With HSE06 hybrid DFT, we obtain for Au3Al3Se5S [#8] a G_Hill of 25.02 GPa, a Hill Young's modulus EH of 67.10 GPa, an E_mix (ref. AuAlS2 and AuAlSe2, both R-3m) of 7.129 meV atom⁻¹, a ν_VRH of 0.341, a polycrystalline longitudinal sound velocity of 3.905 km/s and a transverse elastic wave velocity in the polycrystal of 1.919 km/s.